Calculated properties

| Formula | Space group | System | experiment | Method | Remark | Bulk modulus B [GPa] |
|---|---|---|---|---|---|---|
| trigonal Ge1 S2 Se2 Sn1 | P3m1 | 2 + 2 superlattice | - | PBE+D3(BJ) | - | 37 |
| orthorhombic Al1 Ca1 In1 | Imma | 1 + 1 superlattice | - | PET-OMat-S (machine-learned potential) | - | 41 |
| fluorite-type strontium chloride | - | - | bulk modulus = 36.2 GPa | r2SCAN | - | 37 |
| Zn4TeSSe2 | P3m1 | 1 + 1 superlattice | - | Stillinger-Weber (force field) | - | 88 |
| tetragonal Ge1 Te1 Th1 | I4/mmm | - | - | SevenNet-0 (machine-learned potential) | - | 73 |
| hexagonal Mo1 S2 Se2 W1 | P-6m2 | 2 + 2 superlattice | - | SevenNet-0+D3(BJ) (machine-learned potential) | - | 59 |
| tetragonal Cr1 Fe1 | P4/mmm | 3 + 3 superlattice | - | SevenNet-0 (machine-learned potential) | - | 272 |
| orthorhombic Hf1 Re2 V2 Zr1 | Pmma | 2 + 2 superlattice | - | PET-OMAD-S (machine-learned potential) | - | 181 |
| Ba2TiRuO6 | P4/mmm | - | - | SevenNet-0 (machine-learned potential) | - | 150 |
| monoclinic Ge2 S3 Te1 | C2 | - | - | PET-MAD-S 1.6+D3(BJ) (machine-learned potential) | - | 24 |
| monoclinic Cd2 Hg1 Se2 Te2 Zn1 | Pm | 1 + 1 superlattice | - | Stillinger-Weber (force field) | - | 52 |
| Fe2Co2NiPd | P3m1 | 1 + 1 superlattice | - | EAM (force field) | - | 153 |
| monoclinic B4 Co1 Fe1 Pd1 Pt1 | Pm | 1 + 1 superlattice | - | SevenNet-0 (machine-learned potential) | doubtful: it relaxed to a cell whose proportions differ from the given one's by over 8% | 208 |
| YAuZn | I4mm | - | - | PET-OMAD-S (machine-learned potential) | - | 86 |
| SnCdSeS | R-3m | 2 + 2 superlattice | - | PET-OMat-S (machine-learned potential) | - | 56 |
| monoclinic Ge1 Si7 Ta2 W2 | Pm | 2 + 2 superlattice | - | SevenNet-l3i5 (machine-learned potential) | - | 226 |
| monoclinic C1 Hf2 N1 Ti2 | P2 | 2 + 2 superlattice | - | PET-OMAD-S (machine-learned potential) | - | 155 |
| MgSiS3 | Cc | - | - | PBEsol | - | 27 |
| rhombohedral Hg1 S1 Se1 Zn1 | R3m | 1 + 1 superlattice | - | PBEsol+D3 | - | 64 |
| tetragonal Ni1 Pd1 | P4/nmm | 2 + 2 superlattice | - | MEAM (force field) | - | 188 |
| orthorhombic Ge1 Mo1 Si1 | Cmcm | - | - | PET-OMat-S (machine-learned potential) | - | 176 |
| trigonal Cu1 Hg1 Li2 Sb2 | P3m1 | 1 + 1 superlattice | - | PBEsol | - | 56 |
| orthorhombic Hf2 K1 La1 O6 | Pmm2 | - | - | SevenNet-0+D3(BJ) (machine-learned potential) | - | 152 |
| Mo6AlIr | Pm-3 | 1 + 1 superlattice | - | PET-MAD-S 1.6 (machine-learned potential) | - | 198 |